Computed values

compound & space group & system & method & remark & result \\
\hline
AgBiMo2O8 & I-4 & neutral Cu interstitial, 24-atom cell & DFT (r2SCAN) & - & calculated electronic gap between occupied and empty levels 0.000 eV \\
hexagonal Co2NiSiGe (11-20) surface & P-6m2 & 7.6 Å film & vdW-DF & - & workfunction 4.6 eV \\
inverse Heusler RuMn2Si (110) surface & F-43m & 8.1 Å film & DFT-PBE & doubtful & D(E) averaged from about 0.2 eV below to about 0.2 eV above E_F 0.885 states/eV per atom; spin polarisation near the Fermi level 17.44 %; largest atomic spin magnetic moment 2.864 μ_B \\
fluorite-type CuAl2 & Fm-3m & neutral interstitial C, 24-atom cell & DFT (LDA) & - & D(E) averaged from about 0.4 eV below to about 0.4 eV above E_F 0.287 states/eV per atom \\
trigonal PtSeTe (11-20) surface & P3m1 & 5.9 Å film & DFT-PBE & - & workfunction 5.0 eV \\
hexagonal CdCu2Li & P6_3/mmc & - & PET-MAD-S 1.6 (machine-learned potential) & - & lowest optical-branch frequency at the BZ center (negative for an imaginary mode) 66.22 cm-1 \\
Sr3As4 & Fdd2 & (010) surface, 8.9 Å film & WC & - & calculated band gap 0.7 eV \\
trigonal NaK2Cl3 & P-3m1 & substitutional S on the Cl site (next to 6 K), 1 in 12 & DFT-PBEsol & - & total spin moment per cell 1 μ_B \\